Calculated properties

At the LAK on r2SCAN geometries level, an O atom (neighbours Ga at 1.91 Å (which has 4 O), Zn at 2.02 Å (4 O), In at 2.18 Å (4 O), In at 2.21 Å (5 O); 3.13 Å from the defect) at an O vacancy holding one H (charge 0; as H on metal; the missing O was bonded to 1 In, 1 Ga and 1 Zn; nearest metals In at 1.7 Å, Zn at 2.2 Å, Zn at 3.2 Å, In at 3.4 Å and Ga at 3.4 Å) in amorphous InGaZnO4 of low density (4.75 g/cm³) (remark: a learned potential made the glass; this form is never the stable one in HSE06) shows a net s spin on the atom (in its PAW sphere) of 0.007 electrons and a net p spin on the atom (in its PAW sphere) of 0.059 electrons.